First-principles data

Formula & Case & Functional & Remark & Result \\
\hline
NH3 adsorbed on Ru(0001), with a quarter layer of O in hcp hollows (2×2) & coverage 0.99 per nm², intact & rev-vdW-DF2 & - & shortest bond from adsorbate N to surface Ru 2.19 Å \\
CH$_{3}$NH$_{2}$* on mixed Ru/Si-terminated RuSi(110) (CsCl structure) & - & rev-vdW-DF2 & - & shortest N–Ru bond length between adsorbate and surface 2.24 Å; r(C–H) within the adsorbate 1.10 Å; r(C–N) within the adsorbate 1.48 Å; maximum N-H bond length within the adsorbate 1.03 Å \\
pyridine adsorbed on bare RuO2(110) & coverage 0.85 per nm², intact & vdW-DF2 & - & shortest bond from adsorbate N to surface Ru 2.21 Å \\
NO adsorbed on bare RuAl(110) & coverage 1.00 per nm², intact & rev-vdW-DF2 & at best metastable, as a reacted form is lower in r2SCAN+rVV10 & shortest bond from adsorbate N to surface Ru 1.77 Å \\